First-principles data

When In2Sr5Ba5 [C2/m, #12] is calculated with r2SCAN meta-GGA, the log moment slope with log volume is 0.56 and the hydrostatic bulk modulus is 12.7 GPa.